Simulation summary

Ta(NH)Cl₂ on N-terminated ε-TaN(10-11) was studied in rev-vdW-DF2 (remark: some starts fell apart, so it may be short-lived), where its Bader charge on the adsorbate (net) equals -0.60 e, its work function shift on adsorption at 1 adsorbate per 1.12 nm² equals -0.09 eV and its highest harmonic vibrational frequency of the adsorbate equals 3295 cm⁻¹.